Task: estimate the DFT-r2SCAN result for Hf2Ge (I4/mcm).
Answer: average DOS within approximately ±0.4 eV of the Fermi level 0.382 states/eV per atom

Q: What does DFT (LDA) give for the (112̄0) surface of rhombohedral La₂NiZnO₆ (R3̄, no. 148) (5.5 Å thin film) (remark: doubtful: it includes the strain energy of another functional's geometry)?
A: The surface energy per unit area is 1.38 J m⁻².

Task: estimate the WC result for the (11-20) surface of La3P2S (P-3m1) (10.5 Å film) (remark: doubtful: it includes the strain energy of another functional's geometry).
Answer: surface energy per unit area 1.31 J m⁻²

Q: What does MACE-MPA-0 (machine-learned potential) give for the Ga_Pb defect (site 2 of 7) in triclinic Pb₇S₃Se₃Te (P1, no. 1) (1-in-14 replacement)?
A: The substitution energy E_sub is 0.51 eV.

Task: estimate the DFT-HSE06 result for hexagonal La₃RuIn (P6₃/mmc, no. 194) (remark: doubtful: it includes the strain energy of another functional's geometry).
Answer: E_form -0.51 eV/atom

Q: What does MACE-MPA-0 (machine-learned potential) give for the Hf_Sc defect in cubic ScTaAl₄ (F4̄3m, no. 216) (1-in-4 replacement)?
A: The substitution energy E_sub is 0.04 eV.

Q: What does DFT-PBEsol give for the neutral V_K defect (3-fold site) in trigonal K₂PbSnAs₂ (P3m1, no. 156) (24-atom supercell)?
A: The theoretical largest energy gap near the Fermi level is 0.352 eV and the theoretical E_gap (HOMO-LUMO) is 0.000 eV.

Task: estimate the HSEsol result for the Fe_Pt defect in C15 EuPt₂ (1-in-16 replacement).
Answer: DOS spin polarization near EF 2.18 %, total spin moment per cell 60.73 μB and maximum local spin moment 6.989 μB